Crystal, Space group, Case, Method, Remark, Substitution energy E_sub [eV]
ordered Hg0.5Cd0.5S0.5Te0.5, R3m, "substitutional As impurity at the S site, sublattice concentration 1/7", r2SCAN+D4, doubtful: it includes the strain energy of another functional's geometry, 1.26
CsB3H3, Fm-3m, "substitutional Si impurity at the B site, sublattice concentration 1/24", TM, doubtful: it includes the strain energy of another functional's geometry, 3.53
Nb4AlC2, Cmcm, "substitutional Sn impurity at the Al site, sublattice concentration 1/4", r2SCAN+SOC, -, 0.97
PdAgZn2, Fm-3m, "Pt substituting for Pd, 1 in 8", r2SCAN+SOC, -, -0.10
Ba2Ru7O18, P-1, "substitutional Co impurity at the Ru site (site 3 of 4), sublattice concentration 1/7", PBEsol, doubtful, 0.59
BaPtGa3, C2/c, "substitutional Cd impurity at the Ga site (5-fold site), sublattice concentration 1/18", PBEsol, -, 0.70
Sc4Al3N7, Cm, "substitutional S impurity at the N site (site 4 of 7), sublattice concentration 1/21", HSE06, doubtful, 2.58
Rb2Ag4S3, C2/m, "As substituting for S (site 2 of 3), 1 in 12", MS0, doubtful: it includes the strain energy of another functional's geometry, 1.43
Nb2RhCo2, P4/mbm, "substitutional Ag impurity at the Rh site, sublattice concentration 1/6", rev-vdW-DF2, doubtful: it includes the strain energy of another functional's geometry, 1.03
SrCu2SiS4, I-42m, "substitutional Ge impurity at the Si site, sublattice concentration 1/4", PET-MAD-S 1.6 (machine-learned potential), -, 1.11
A15 Cr3Si, -, "substitutional Pd impurity at the Cr site, sublattice concentration 1/24", r2SCAN, -, 1.48
Pd5HgAs, P4/mmm, "substitutional Cu impurity at the Pd site (12-fold site), sublattice concentration 1/20", PBEsol, -, 0.30
HfSn3Se8, P-1, "P substituting for Se (site 1 of 4), 1 in 16", r2SCAN+D3(BJ), doubtful: it includes the strain energy of another functional's geometry, 2.27
Ba3Sn5, Cmcm, "Ca substituting for Ba (10-fold site), 1 in 12", AM05, doubtful: it includes the strain energy of another functional's geometry, 0.60
cubic SrTiO3, -, "substitutional Re impurity at the Sr site, sublattice concentration 1/8", HSE06, doubtful: the cell's symmetry or starting geometry may have kept it from a lower structure, 10.19
V3Ga2N, P4132, "P substituting for N, 1 in 4", r2SCAN, -, 1.60
LiAgAl2Se4, I-42m, "substitutional Cd impurity at the Ag site, sublattice concentration 1/5", MACE-MPA-0 (machine-learned potential), -, -0.24
HgAl2S4, I-4, "substitutional Ge impurity at the Al site (site 2 of 2), sublattice concentration 1/16", PBEsol, -, 2.91
Nb4Mo3Cr, P4/mmm, "substitutional vanadium impurity at the Nb site (8-fold site), sublattice concentration 1/16", PBEsol, -, 0.16
Hf2ZrSeTe5, P3m1, "substitutional Ta impurity at the Hf site (next to 6 Te), sublattice concentration 1/8", r2SCAN+rVV10, doubtful: it includes the strain energy of another functional's geometry, 1.95
Zr6CN, P-31c, "substitutional P impurity at the N site, sublattice concentration 1/4", r2SCAN, -, 1.58
La2PtAuZn4, Amm2, "substitutional Ni impurity at the Pt site, sublattice concentration 1/4", r2SCAN+rVV10, -, 1.67
Ni3B, Cmcm, "Co substituting for Ni (14-fold site), 1 in 18", LDA, doubtful: it includes the strain energy of another functional's geometry, 0.47
TiVCrMn, P4mm, "Fe substituting for Mn, 1 in 8", PET-OMat-S (machine-learned potential), -, -0.14